First-principles data

VAgCs2S4 (space group Fddd) / r2SCAN+rVV10 / specific heat at constant volume at 298 K: 0.330 kJ/(kg K)